Simulation summary

Formula	Symmetry	System	Functional	Remark	Static relative permittivity	measured
KAg3Cl4	Pm-3m, no. 221	-	DFT (PBEsol)	doubtful	22	-
HfSiC2	P3m1, no. 156	-	DFT (PBEsol)	-	18	-
half-Heusler HfPtGe	F-43m	-	DFT-LDA	-	20	-
ScAlN2	R-3m, no. 166	+1.12% shear strain between [0001] and [11-20]	DFT (PBEsol)	-	31	-
BeZnS2	P63mc	-	DFT (PBEsol)	-	8	-
cesium silver antimony chloride double perovskite	-	-	DFT (PBEsol)	-	13	-
antifluorite Na2Se	Fm-3m	-	DFT (PBEsol)	-	7	-
B2 cesium chloride	-	at 6 GPa	DFT-LDA	-	6	CsCl (Pm-3m) at ambient pressure: static permittivity 7.2 (table mostly at 300 K)
wurtzite silicon carbide	-	-	DFT (PBEsol)	-	11	SiC (4H, P63mc): static permittivity 10 (298 K, undoped)
HfSnS4	I-4	-	DFT (PBEsol)	-	9	-
GaBP2	P3m1	-	DFT (PBEsol)	doubtful	11	-
BeZnSeTe	P3m1, no. 156	-	DFT (PBEsol)	-	9	-
antifluorite rubidium sulphide	Fm-3m, no. 225	-	DFT (PBEsol)	-	6	-
ScInN2	P-4m2, no. 115	-	DFT (PBEsol)	-	12	-
alpha-lithium gallium oxide	-	-	DFT (PBE)	-	19	LiGaO2 (Pna21): static permittivity 8.5 (for longitudinal-wave transducer element)
smithsonite (zinc carbonate)	-	-	DFT (PBEsol)	-	10	static permittivity 9.5 (smithsonite)
CaAl2Se4	I-4, no. 82	-	DFT (PBEsol)	-	11	-
LaLuV2O8	I-4m2, no. 119	-	DFT (PBEsol)	-	13	-
GaAl2PAs2	Cm, no. 8	-	DFT (PBEsol)	-	12	-
Al4P3As	P-4m2, no. 115	on the lattice of Ga4P3As	DFT (PBEsol)	-	11	-
Rb6TeSe2	Immm	-	DFT (PBEsol)	-	6	-
MgZnSe2	R-3m, no. 166	-	PW91	doubtful	50	-
Rb3Sb	Fm-3m	on the lattice of K3Sb	DFT (PBEsol)	doubtful	14	-
YNiSb	F-43m	at 3 GPa	DFT (PBEsol)	-	21	-
Ca3PbSe4	Pm-3m	-	DFT (PBEsol)	doubtful	23	-
Li2CaPbO4	I-42m, no. 121	-	DFT (PBEsol)	-	12	-
zinc germanium nitride	R-3m, no. 166	-	DFT-LDA	doubtful	53	-
GaAl2AsP2	P3m1	-	DFT (PBEsol)	-	12	-
zinc-blende GaP	F-43m	-1% biaxial strain in the (111) plane	DFT (PBEsol)	-	12	unstrained GaP (cubic, F-43m): static permittivity 11.1
Sr3Ga3SiGe2H3	R3, no. 146	-	DFT (PBEsol)	doubtful	22	-
YScGaN3	P3m1, no. 156	-	DFT (PBEsol)	-	50	-
YLuP2O8	I-4m2	-	DFT (PBEsol)	-	9	-